formula	space group	case	theory	remark	result
Al<sub>8</sub>P<sub>5</sub>Sb<sub>3</sub>	No. 6	in the Ga<sub>8</sub>P<sub>5</sub>Sb<sub>3</sub> lattice	PET-OMAD-S (machine-learned potential)	without LO-TO splitting	ω<sub>max</sub>(Γ) 435 cm^-1
MgPbZnSe3	P3m1	-	r²SCAN	-	formation energy -0.9 eV/atom